Relaxed structures from a DFT study of interstitial Ta at the perfect 60° dislocation in Si (Fd-3m)

They can include metastable forms and reference structures, such as a clean host or a free molecule. Learned potentials proposed many of the starting structures, and made any amorphous part.

The defect in the dipole's cell (Si576Ta, net moment 1 μB), relaxed in r2SCAN:
577
Lattice="18.2425 -18.9558 -1.0481 21.6862 18.9558 0.6063 0 0 15.3992" pbc="T T T"
Si 23.826 -0.402 -0.191
Si 25.968 0.442 -0.21
Si 17.622 -2.76 -0.062
Si 19.844 -16.194 0.01
Si 22.123 -15.391 0.022
Si 22.258 -5.923 0.048
Si 15.472 -3.597 0.006
Si 22.101 -3.558 -0.035
Si 24.309 -2.739 -0.017
Si 15.511 -15.432 0.071
Si 15.655 -13.081 0.137
Si 22.287 -13.026 0.072
Si 24.557 -12.264 0.112
Si 17.858 -12.245 0.089
Si 17.896 -9.887 0.107
Si 24.598 -9.871 0.108
Si 20.106 -9.081 0.082
Si 13.497 -6.833 0.145
Si 20.047 -6.719 0.05
Si 26.839 -6.649 0.122
Si 15.638 -5.949 0.086
Si 29.088 -3.309 0.138
Si 11.291 -3.181 0.142
Si 13.543 -9.151 0.175
Si 26.851 -9.074 0.167
Si 29.09 -5.762 0.186
Si 11.345 -9.888 0.338
Si 10.888 -0.932 0.33
Si 31.528 -2.641 0.359
Si 9.121 -6.143 0.482
Si 38.833 -0.433 0.534
Si 32.238 -0.337 0.471
Si 34.509 0.398 0.547
Si 6.904 -6.777 0.607
Si 9.136 -3.857 0.588
Si 34.981 2.728 0.719
Si 4.974 -2.741 0.758
Si 30.816 3.826 0.898
Si 33.036 6.76 0.874
Si 5.432 -0.407 0.974
Si 7.707 0.312 1.04
Si 1.166 0.421 0.981
Si 30.822 6.115 0.998
Si 8.406 2.62 1.135
Si 28.591 9.873 1.147
Si 29.056 0.903 1.157
Si 28.652 3.154 1.316
Si 10.844 3.289 1.342
Si 10.844 5.742 1.297
Si 26.433 6.823 1.326
Si 13.083 9.056 1.315
Si 26.391 9.141 1.302
Si 24.288 13.074 1.347
Si 17.674 5.913 1.432
Si 24.293 5.938 1.391
Si 13.094 6.631 1.36
Si 19.885 6.71 1.428
Si 19.83 9.073 1.4
Si 15.335 9.861 1.373
Si 22.04 9.881 1.375
Si 22.082 12.241 1.396
Si 15.376 12.255 1.371
Si 17.651 13.008 1.415
Si 24.438 15.426 1.42
Si 15.622 2.724 1.493
Si 22.304 2.748 1.539
Si 17.829 3.547 1.512
Si 24.453 3.584 1.472
Si 17.819 15.372 1.468
Si 20.101 16.188 1.476
Si 13.973 -0.458 1.672
Si 20.534 -0.413 1.719
Si 27.182 -0.297 1.741
Si 16.112 0.387 1.659
Si 22.71 0.406 1.722
Si 18.782 -15.393 1.947
Si 18.751 -3.567 1.878
Si 25.538 -3.499 1.941
Si 14.37 -2.809 1.925
Si 20.934 -2.76 1.866
Si 16.553 -16.242 1.972
Si 18.947 -13.035 2.002
Si 21.181 -12.23 1.997
Si 21.225 -9.865 2.006
Si 16.799 -9.096 2.036
Si 23.461 -9.076 2.023
Si 16.735 -6.743 2.011
Si 23.418 -6.698 1.985
Si 18.919 -5.927 1.966
Si 25.651 -5.883 2.022
Si 12.358 -3.908 2.046
Si 27.778 -2.611 1.996
Si 14.588 -12.263 2.068
Si 14.616 -9.926 2.095
Si 27.974 -9.922 2.111
Si 30.222 -6.625 2.136
Si 12.431 -6.191 2.122
Si 32.508 -5.887 2.249
Si 10.239 -9.169 2.303
Si 32.63 -3.504 2.291
Si 31.174 0.704 2.297
Si 10.227 -6.867 2.365
Si 34.973 -2.772 2.351
Si 35.526 -0.45 2.446
Si 8.116 -2.951 2.549
Si 37.787 0.38 2.463
Si 5.855 -5.958 2.555
Si 5.926 -3.631 2.651
Si 33.971 3.608 2.655
Si 10.845 -0.9 2.775
Si 31.768 2.928 2.771
Si 34.07 5.938 2.771
Si 2.194 -0.394 2.909
Si 4.478 0.415 2.943
Si 8.567 -0.669 2.958
Si 4.963 2.749 2.996
Si 29.725 6.818 2.975
Si 29.7 9.124 3.036
Si 7.306 3.47 3.061
Si 7.427 5.86 3.093
Si 27.551 6.057 3.228
Si 9.712 6.599 3.197
Si 11.96 9.899 3.221
Si 25.301 9.943 3.22
Si 12.151 2.623 3.321
Si 27.65 3.735 3.336
Si 14.285 5.874 3.305
Si 16.517 6.694 3.345
Si 23.186 6.731 3.314
Si 16.472 9.076 3.312
Si 23.13 9.086 3.293
Si 18.713 9.856 3.327
Si 18.759 12.222 3.34
Si 25.332 12.269 3.257
Si 20.996 13.031 3.334
Si 25.565 2.797 3.407
Si 14.397 3.492 3.383
Si 21.17 3.56 3.442
Si 21.003 5.918 3.359
Si 21.168 15.392 3.396
Si 23.411 16.228 3.375
Si 12.688 0.303 3.501
Si 18.989 2.748 3.458
Si 17.218 -0.424 3.627
Si 19.381 0.401 3.617
Si 23.911 -0.392 3.669
Si 26.075 0.481 3.657
Si 22.102 -3.554 3.812
Si 17.63 -2.766 3.793
Si 24.316 -2.74 3.833
Si 19.842 -16.192 3.863
Si 15.493 -15.432 3.9
Si 22.119 -15.384 3.872
Si 22.285 -13.021 3.92
Si 17.856 -12.247 3.934
Si 20.105 -9.081 3.929
Si 20.047 -6.717 3.895
Si 15.638 -5.956 3.941
Si 22.259 -5.92 3.895
Si 15.483 -3.602 3.85
Si 11.214 -3.001 3.857
Si 15.648 -13.078 3.97
Si 24.554 -12.26 3.958
Si 17.894 -9.888 3.954
Si 24.596 -9.87 3.956
Si 26.85 -9.074 4.015
Si 13.51 -6.872 4.049
Si 26.835 -6.651 3.969
Si 29.084 -5.766 4.031
Si 29.071 -3.317 3.979
Si 13.547 -9.183 4.052
Si 11.343 -9.909 4.196
Si 31.493 -2.647 4.199
Si 32.071 -0.318 4.244
Si 9.132 -6.1 4.318
Si 34.403 0.41 4.307
Si 6.917 -6.759 4.445
Si 9.128 -3.8 4.412
Si 38.809 -0.433 4.38
Si 34.953 2.726 4.539
Si 5.001 -2.741 4.623
Si 33.028 6.738 4.734
Si 1.133 0.428 4.826
Si 30.83 3.779 4.781
Si 5.54 -0.419 4.859
Si 30.815 6.078 4.864
Si 7.881 0.291 4.974
Si 8.44 2.627 4.992
Si 28.599 9.886 4.984
Si 10.85 5.747 5.15
Si 26.42 6.868 5.114
Si 26.388 9.177 5.12
Si 10.86 3.297 5.199
Si 24.295 5.945 5.232
Si 13.098 6.634 5.21
Si 13.084 9.058 5.166
Si 15.334 9.865 5.233
Si 22.041 9.88 5.226
Si 22.085 12.241 5.248
Si 15.374 12.261 5.239
Si 24.295 13.068 5.21
Si 15.611 2.723 5.342
Si 28.724 3.002 5.28
Si 24.449 3.589 5.316
Si 17.671 5.907 5.283
Si 19.884 6.705 5.283
Si 19.83 9.07 5.253
Si 17.649 13.009 5.268
Si 17.814 15.371 5.321
Si 24.457 15.423 5.282
Si 20.092 16.187 5.334
Si 22.301 2.755 5.377
Si 17.825 3.54 5.364
Si 13.841 -0.504 5.496
Si 16.008 0.375 5.496
Si 22.706 0.411 5.539
Si 20.544 -0.413 5.551
Si 27.225 -0.336 5.637
Si 18.755 -3.57 5.731
Si 20.937 -2.76 5.716
Si 16.526 -16.228 5.817
Si 18.77 -15.393 5.796
Si 21.178 -12.233 5.848
Si 23.411 -6.704 5.834
Si 18.927 -5.928 5.817
Si 12.286 -3.741 5.81
Si 25.527 -3.513 5.792
Si 14.373 -2.813 5.763
Si 18.94 -13.034 5.852
Si 14.609 -12.279 5.921
Si 21.221 -9.867 5.856
Si 16.804 -9.094 5.886
Si 23.458 -9.082 5.872
Si 16.743 -6.74 5.861
Si 12.383 -6.066 5.938
Si 25.644 -5.894 5.873
Si 27.772 -2.65 5.852
Si 14.633 -9.952 5.953
Si 27.974 -9.918 5.96
Si 30.216 -6.62 5.987
Si 10.239 -9.151 6.143
Si 32.493 -5.857 6.11
Si 10.217 -6.846 6.206
Si 32.587 -3.453 6.166
Si 34.945 -2.787 6.204
Si 35.459 -0.466 6.199
Si 37.751 0.392 6.304
Si 31.396 0.625 6.291
Si 29.091 0.88 6.271
Si 5.873 -5.956 6.407
Si 8.177 -2.951 6.421
Si 5.97 -3.624 6.513
Si 34.026 3.601 6.511
Si 31.841 2.91 6.645
Si 34.091 5.932 6.622
Si 2.186 -0.392 6.722
Si 4.446 0.427 6.743
Si 4.971 2.755 6.832
Si 29.709 6.84 6.812
Si 8.766 -0.727 6.915
Si 7.311 3.485 6.898
Si 7.428 5.87 6.937
Si 29.7 9.143 6.878
Si 27.497 6.184 7.038
Si 9.713 6.606 7.045
Si 27.563 3.904 7.09
Si 23.137 9.086 7.143
Si 11.959 9.903 7.071
Si 25.322 9.913 7.083
Si 25.352 12.252 7.114
Si 12.152 2.591 7.18
Si 25.558 2.793 7.239
Si 14.392 3.48 7.236
Si 14.281 5.865 7.157
Si 21.015 5.914 7.211
Si 16.514 6.683 7.194
Si 23.199 6.732 7.164
Si 16.473 9.062 7.159
Si 18.71 9.853 7.176
Si 18.758 12.22 7.189
Si 20.994 13.026 7.183
Si 21.167 15.385 7.241
Si 23.402 16.231 7.214
Si 18.997 2.747 7.308
Si 21.183 3.554 7.296
Si 17.218 -0.42 7.444
Si 12.75 0.276 7.425
Si 23.814 -0.403 7.503
Si 19.395 0.4 7.45
Si 25.952 0.44 7.472
Si 17.622 -2.762 7.637
Si 19.858 -16.195 7.7
Si 22.132 -15.393 7.717
Si 20.048 -6.715 7.749
Si 22.258 -5.921 7.747
Si 15.472 -3.598 7.705
Si 22.099 -3.558 7.663
Si 24.306 -2.739 7.681
Si 15.57 -15.382 7.794
Si 15.67 -13.046 7.839
Si 22.289 -13.027 7.768
Si 24.557 -12.267 7.81
Si 17.874 -12.227 7.79
Si 17.901 -9.874 7.806
Si 24.594 -9.876 7.807
Si 20.11 -9.074 7.781
Si 13.495 -6.835 7.844
Si 26.828 -6.661 7.821
Si 15.637 -5.952 7.785
Si 29.051 -3.338 7.844
Si 11.291 -3.182 7.842
Si 13.54 -9.154 7.871
Si 26.846 -9.081 7.867
Si 29.073 -5.781 7.887
Si 11.342 -9.887 8.04
Si 10.889 -0.933 8.029
Si 31.442 -2.627 8.113
Si 9.121 -6.144 8.181
Si 38.839 -0.43 8.199
Si 34.728 0.447 8.197
Si 6.905 -6.782 8.303
Si 9.135 -3.857 8.287
Si 32.048 -0.3 8.36
Si 35.065 2.776 8.389
Si 4.977 -2.741 8.455
Si 30.803 3.824 8.585
Si 33.022 6.758 8.557
Si 5.432 -0.406 8.667
Si 7.707 0.312 8.736
Si 1.174 0.42 8.663
Si 28.967 0.92 8.666
Si 30.809 6.115 8.702
Si 8.405 2.62 8.832
Si 28.593 9.867 8.839
Si 28.631 3.172 8.988
Si 10.843 3.288 9.04
Si 10.843 5.741 8.995
Si 26.441 6.814 9.027
Si 13.082 9.053 9.014
Si 26.395 9.134 9.003
Si 24.29 13.072 9.048
Si 17.675 5.91 9.131
Si 24.297 5.936 9.089
Si 13.093 6.629 9.058
Si 19.887 6.708 9.128
Si 19.832 9.07 9.1
Si 15.336 9.854 9.073
Si 22.042 9.878 9.074
Si 15.376 12.247 9.074
Si 22.085 12.238 9.095
Si 17.648 13.011 9.115
Si 24.442 15.425 9.117
Si 15.623 2.723 9.193
Si 22.314 2.747 9.236
Si 17.831 3.545 9.212
Si 24.465 3.583 9.166
Si 17.82 15.378 9.168
Si 20.104 16.191 9.179
Si 13.973 -0.459 9.373
Si 20.54 -0.413 9.422
Si 27.168 -0.302 9.421
Si 16.112 0.386 9.361
Si 22.719 0.405 9.427
Si 18.827 -15.376 9.644
Si 18.75 -3.569 9.578
Si 25.527 -3.5 9.641
Si 14.37 -2.81 9.625
Si 20.935 -2.761 9.567
Si 16.612 -16.215 9.674
Si 18.962 -13.019 9.701
Si 21.194 -12.223 9.696
Si 21.229 -9.859 9.705
Si 16.792 -9.104 9.736
Si 23.464 -9.075 9.722
Si 16.731 -6.747 9.711
Si 23.416 -6.697 9.684
Si 18.917 -5.93 9.666
Si 25.647 -5.886 9.722
Si 12.357 -3.909 9.746
Si 27.762 -2.617 9.697
Si 14.574 -12.277 9.77
Si 14.6 -9.932 9.796
Si 27.97 -9.928 9.81
Si 30.213 -6.636 9.836
Si 12.43 -6.192 9.822
Si 32.501 -5.899 9.945
Si 10.235 -9.169 10.003
Si 32.608 -3.518 9.989
Si 34.962 -2.779 10.049
Si 10.225 -6.866 10.065
Si 35.694 -0.5 10.126
Si 8.115 -2.95 10.248
Si 37.888 0.409 10.156
Si 30.726 0.737 10.234
Ta 33.409 1.074 10.184
Si 5.856 -5.959 10.252
Si 5.926 -3.631 10.348
Si 33.954 3.604 10.342
Si 10.842 -0.9 10.475
Si 34.023 5.95 10.476
Si 2.197 -0.394 10.599
Si 4.481 0.413 10.637
Si 31.571 2.933 10.553
Si 8.564 -0.668 10.657
Si 4.967 2.747 10.694
Si 29.715 6.824 10.676
Si 29.695 9.129 10.734
Si 7.308 3.467 10.759
Si 7.426 5.857 10.793
Si 27.554 6.032 10.93
Si 9.711 6.595 10.897
Si 11.956 9.891 10.92
Si 25.305 9.937 10.922
Si 12.15 2.622 11.021
Si 14.285 5.873 11.004
Si 16.518 6.689 11.043
Si 23.19 6.728 11.014
Si 16.476 9.068 11.009
Si 23.132 9.083 10.992
Si 18.714 9.855 11.024
Si 18.762 12.222 11.036
Si 25.335 12.264 10.958
Si 21 13.029 11.031
Si 25.567 2.797 11.108
Si 14.396 3.491 11.082
Si 21.177 3.557 11.141
Si 27.667 3.701 11.052
Si 21.007 5.916 11.059
Si 21.177 15.389 11.091
Si 23.419 16.227 11.072
Si 12.687 0.303 11.2
Si 18.994 2.747 11.158
Si 17.221 -0.424 11.327
Si 19.385 0.401 11.319
Si 23.936 -0.388 11.375
Si 26.107 0.491 11.367
Si 22.104 -3.549 11.514
Si 17.63 -2.766 11.494
Si 24.318 -2.737 11.537
Si 19.858 -16.19 11.568
Si 15.552 -15.374 11.579
Si 22.129 -15.385 11.575
Si 22.287 -13.022 11.622
Si 17.876 -12.226 11.632
Si 20.112 -9.072 11.629
Si 20.051 -6.711 11.596
Si 15.638 -5.956 11.641
Si 22.263 -5.915 11.596
Si 15.484 -3.601 11.551
Si 11.213 -3.002 11.556
Si 15.669 -13.038 11.673
Si 24.555 -12.264 11.659
Si 17.902 -9.873 11.654
Si 24.593 -9.875 11.656
Si 26.844 -9.084 11.715
Si 13.51 -6.87 11.749
Si 26.824 -6.666 11.669
Si 29.066 -5.79 11.73
Si 29.045 -3.353 11.673
Si 13.546 -9.181 11.757
Si 11.341 -9.901 11.897
Si 31.43 -2.676 11.863
Si 31.946 -0.363 11.855
Si 9.13 -6.099 12.018
Si 6.914 -6.755 12.145
Si 9.126 -3.799 12.112
Si 38.849 -0.437 12.085
Si 34.729 0.418 12.122
Si 35.042 2.764 12.246
Si 5.002 -2.742 12.323
Si 1.16 0.429 12.527
Si 33.012 6.743 12.457
Si 5.534 -0.418 12.56
Si 30.782 3.827 12.567
Si 30.792 6.119 12.583
Si 7.877 0.291 12.675
Si 8.438 2.626 12.694
Si 28.596 9.89 12.684
Si 26.427 6.85 12.821
Si 26.391 9.164 12.822
Si 10.858 3.295 12.899
Si 10.849 5.745 12.85
Si 24.296 5.942 12.934
Si 13.097 6.631 12.91
Si 13.083 9.054 12.865
Si 15.336 9.854 12.926
Si 22.042 9.879 12.925
Si 15.378 12.245 12.926
Si 22.086 12.24 12.947
Si 24.296 13.069 12.908
Si 15.611 2.723 13.04
Si 28.707 2.963 13.03
Si 24.452 3.587 13.022
Si 17.672 5.907 12.982
Si 19.885 6.705 12.981
Si 19.831 9.07 12.951
Si 17.649 13.006 12.963
Si 17.824 15.37 13.011
Si 24.458 15.424 12.982
Si 20.103 16.187 13.024
Si 22.304 2.753 13.078
Si 17.827 3.54 13.062
Si 13.84 -0.504 13.195
Si 16.007 0.375 13.194
Si 22.718 0.411 13.241
Si 20.553 -0.412 13.252
Si 18.756 -3.569 13.432
Si 20.939 -2.759 13.418
Si 27.269 -0.317 13.366
Si 16.529 -16.225 13.512
Si 18.773 -15.391 13.493
Si 21.18 -12.232 13.548
Si 23.414 -6.701 13.536
Si 18.928 -5.926 13.518
Si 12.286 -3.739 13.509
Si 25.535 -3.507 13.495
Si 14.373 -2.812 13.462
Si 18.943 -13.033 13.553
Si 14.611 -12.275 13.626
Si 21.222 -9.865 13.556
Si 16.806 -9.092 13.588
Si 23.459 -9.08 13.573
Si 16.745 -6.738 13.562
Si 12.383 -6.064 13.639
Si 25.647 -5.891 13.575
Si 27.781 -2.643 13.555
Si 14.635 -9.949 13.657
Si 27.973 -9.919 13.661
Si 30.217 -6.623 13.683
Si 10.238 -9.147 13.847
Si 32.5 -5.871 13.786
Si 32.603 -3.475 13.811
Si 10.216 -6.843 13.905
Si 34.96 -2.793 13.888
Si 31.413 0.617 13.92
Si 37.809 0.388 14.008
Si 5.872 -5.955 14.108
Si 8.176 -2.951 14.122
Si 35.555 -0.489 14.059
Si 29.129 0.865 14.11
Si 5.969 -3.623 14.214
Si 34.035 3.601 14.214
Si 31.852 2.899 14.349
Si 34.095 5.932 14.327
Si 2.185 -0.391 14.437
Si 4.446 0.427 14.451
Si 4.971 2.754 14.54
Si 29.699 6.862 14.535
Si 8.764 -0.726 14.616
Si 7.31 3.485 14.603
Si 7.427 5.869 14.639
Si 29.695 9.16 14.584
Si 9.713 6.605 14.746
Si 27.562 3.882 14.828
Si 27.498 6.167 14.752
Si 23.137 9.087 14.843
Si 11.959 9.901 14.771
Si 25.321 9.914 14.779
Si 25.351 12.252 14.813
Si 12.152 2.591 14.88
Si 14.392 3.481 14.936
Si 14.281 5.865 14.857
Si 21.014 5.915 14.91
Si 16.514 6.684 14.894
Si 23.198 6.733 14.865
Si 16.473 9.063 14.859
Si 18.71 9.853 14.874
Si 18.758 12.22 14.886
Si 20.994 13.027 14.88
Si 21.167 15.386 14.939
Si 23.402 16.232 14.914
Si 18.996 2.749 15.008
Si 25.55 2.79 14.954
Si 21.181 3.555 14.994
Si 17.218 -0.419 15.141
Si 12.749 0.276 15.124
Si 19.394 0.401 15.147
